- KLaTl2I6 (space group R3, #146): DFT (r2SCAN) calculated min. direct gap 3.194 eV
- Cs2HgGeSe4 (space group I-42m, #121): PET-OMAD-S (machine-learned potential) (remark: without LO-TO splitting) highest-frequency Γ mode without LO–TO splitting 259 cm^-1